Computed values

Zn6TiO8 (Fm-3m) by HSE06+BSE => index of refraction n at a wavelength of 589 nm accounting for electron-hole attraction 2.211
Ag3CuIn2 (Amm2) by SevenNet-l3i5 (machine-learned potential) => Hill shear modulus 12.77 GPa, aggregate Young's modulus Y (VRH) 36.40 GPa, Poisson's ratio (Hill) 0.425, polycrystalline longitudinal sound velocity 3.259 km s⁻¹, shear sound speed (polycrystalline) 1.178 km s⁻¹, θD from elastic constants 150.5 K
Ta2WB6 (R-3m), +2% uniaxial strain along [11-20] by vdW-DF-C09 => electronic density of states near the Fermi level (within about 0.2 eV) 0.383 states/eV per atom
TiCo6Al6 (Immm) by BEEF-vdW => magnetization M 0.24 μB per atom